HSE06 on r2SCAN geometries gives an O atom (neighbours Ga at 1.89 Å (which has 4 O), Zn at 1.99 Å (4 O), Ga at 2.10 Å (4 O), In at 2.25 Å (5 O); 2.25 Å from the defect) at an O vacancy (charge +1; the missing O was bonded to 1 In, 1 Ga and 2 Zn; nearest metals Ga at 1.8 Å, Zn at 2.0 Å, In at 2.3 Å, Zn at 2.6 Å and Ga at 3.5 Å) in a-InGaZnO₄ at a low density of 5.53 g/cm³ (remark: not checked against measurements; a learned potential made the glass; this form is never the stable one in HSE06) a Fermi contact coupling A_iso of ¹⁷O of -72.2 MHz, a ¹⁷O hyperfine tensor eigenvalue closest to zero of -64.1 MHz, an intermediate-magnitude ¹⁷O A-tensor principal component of -64.2 MHz and a largest-magnitude principal value of the ¹⁷O hyperfine tensor of -88.2 MHz.